DFT results

formula; case; theory; length of the Ir–O bond that is cleaved in the reaction [Å]; Ir-O Mayer bond order (bond broken by the reaction); length of the H–O bond that is cleaved in the reaction [Å]; H-O Mayer bond order (bond broken by the reaction); separation of the iridium and oxygen atoms between which the reaction forms a bond [Å]; Mayer bond order of the Ir–O bond formed in the reaction
reactant complex of the gas-phase protolysis Ir(acac)3 + CH3OH → Ir(CH3O)(acac)2 + Hacac; "singlet; Hacac: acetylacetone (enol), acac: acetylacetonate"; ωB97X-D3(BJ); 2.02; 1.07; 0.97; 0.95; 4.11; 0.00